monoclinic ZrO2 (space group P21/c), Tc_Zr center, charge -3, spin 1, about C1 symmetry, nucleus: Zr with 7 O at 2.05 to 2.29 Å, 3.19 Å from the atom with the most spin | DD-PBE0 on HSE06 geometries (remark: hardly checked against measurements for such a metal; this charge is never the stable one; the ground state is unsure; the isotropic part is numerically unsure by about 3 MHz; the isotropic part lacks core polarization) | isotropic ⁹¹Zr hyperfine coupling a -6.23 MHz